First-principles data

[HSE] Cs4S5 (Cm, no. 8): calculated energy band gap = 2.55 eV
[r²SCAN] RbBO2 (R-3c, no. 167): calculated energy band gap = 4.56 eV
[GGA-PBE] RbIrSn4 (I4/mcm, no. 140): calculated energy band gap = 0.00 eV
[r2SCAN+rVV10] IrB (P-6m2): calculated energy band gap = 0.00 eV
[r²SCAN] NaMgSbO4 (P-1, no. 2): calculated energy band gap = 3.40 eV
[HSE] Ce4H(NH2)3N4 (Cm, no. 8): calculated energy band gap = 2.64 eV
[an optimally tuned hybrid with spin-orbit coupling] Mg14ZnO15 (I4/m, no. 87): calculated energy band gap = 7.83 eV
[r²SCAN] Rb2BeSiO4 (F-43m): calculated energy band gap = 5.59 eV